First-principles data

| Formula | Case | Functional | Result |
|---|---|---|---|
| transition state of the gas-phase protolysis W((CH3)3CN)2(N(CH3)2)2 + CH3OH → W((CH3)3CN)2(N(CH3)2)(CH3O) + HN(CH3)2 | singlet path | ωB97X-D3(BJ) | W-N distance (breaking bond) 2.16 Å; W-N Mayer bond order (breaking bond) 0.67; H-O distance (breaking bond) 1.11 Å; H-O Mayer bond order (breaking bond) 0.64; W-O distance (forming bond) 2.30 Å; W-O Mayer bond order (forming bond) 0.37 |
| reactant complex of the gas-phase protolysis W((CH3)3CN)2(N(CH3)2)2 + HCOOH → W((CH3)3CN)2(N(CH3)2)(HCOO) + HN(CH3)2 | singlet | ωB97X-D3(BJ) | W-N distance (bond that the reaction breaks) 2.01 Å; W-N Mayer bond order (bond that the reaction breaks) 0.83; H-O distance (bond that the reaction breaks) 1.02 Å; H-O Mayer bond order (bond that the reaction breaks) 0.83; W-O distance (bond that the reaction forms) 3.81 Å; W-O Mayer bond order (bond that the reaction forms) 0.03 |